At the PET-MAD-S 1.6 (machine-learned potential) level, C4 Si3 Sn1 in P3m1, No. 156 ((0001) biaxial strain, ε = +1.5%) shows an E_strain of 7.821 meV per atom and a mean biaxial stress (tension positive) of 6.971 GPa. According to PET-MAD-S 1.6 (machine-learned potential), Co1 Ge6 Ni1 Ru1 in P3m1, No. 156 (strained +3.6% in shear between [1-100] and [0001]) has an E_strain of 2.177 meV per atom and a σ_shear of 1.296 GPa. At the PET-OMAD-S+D3(BJ) (machine-learned potential) level, InAl2GaO6 in R3 (+3% biaxial strain in the (0001) plane, other dimensions held) shows an E_strain of 27.99 meV per atom and a mean biaxial stress (tension positive) of 14.65 GPa. According to PET-OMat-S (machine-learned potential), Al2 C1 Ge1 Mg1 in P3m1, No. 156 (uniaxially strained by -1.2% along [0001]) has an E_strain of 0.605 meV per atom and a stress along the uniaxial loading direction (positive for tension) of -1.052 GPa. At the PET-OMat-S (machine-learned potential) level, Cu1 Fe1 O4 Pt2 in C2/m, No. 12 ((010) biaxial strain, ε = +3%) shows an E_strain of 22.15 meV per atom and a mean biaxial stress (tension positive) of 10.08 GPa. According to Stillinger-Weber (force field), CdHgTe2 in Pmc21 (+1.2% uniaxial strain along [100]) has an E_strain of 0.706 meV per atom and a stress along the uniaxial loading direction (positive for tension) of 0.533 GPa. According to r²SCAN, In1 N2 Sc1 in P4/mmm, No. 123 (strained +3.38% in shear between [100] and [001]) has an E_strain of 6.091 meV per atom and a σ_shear of 4.766 GPa. According to PET-OMAD-S (machine-learned potential), O8 Ru1 Ti1 W2 in Pm, No. 6 ((001) biaxial strain, ε = +0.5%) has an E_strain of 0.491 meV per atom and a mean biaxial stress (tension positive) of 1.324 GPa. At the PET-OMat-S (machine-learned potential) level, zinc-blende cadmium monosulfide ((001) biaxial strain, ε = -0.5%) shows an E_strain of 0.224 meV per atom and a mean biaxial stress (tension positive) of -0.267 GPa. At the GGA-PBE level, As1 Ba1 Ca2 P1 in P4mm, No. 99 ((100) biaxial strain, ε = -0.8%) shows an E_strain of 0.930 meV per atom and a mean biaxial stress (tension positive) of -0.479 GPa. At the EAM (force field) level, FePdNiPt in P4/mmm (+2.4% biaxial strain in the (001) plane) shows an E_strain of 5.513 meV per atom and a mean biaxial stress (tension positive) of 2.534 GPa. At the PET-MAD-S 1.6 (machine-learned potential) level, hafnium zirconate in P2_1/m, No. 11 ((010) biaxial strain, ε = -0.5%) shows an E_strain of 0.523 meV per atom and a mean biaxial stress (tension positive) of -1.538 GPa.